compound & space group & system & method & result & observed \\
\hline
cadmium mercury zinc telluride (CdHg$_{2}$ZnTe$_{4}$) & Pmm2, no. 25 & - & Stillinger-Weber (force field) & lowest zone-centre optic mode frequency (negative when imaginary) 41.13 1/cm & - \\
cubic BTO & Pm$\bar{3}$m, no. 221 & [110], [001] shear strain component = +1.8% & mBJ & electron effective mass m* 0.79 m₀ & unstrained BaTiO3 (phase not stated): electron mass 10 m_e (smallest effective mass, slightly oxygen-deficient) \\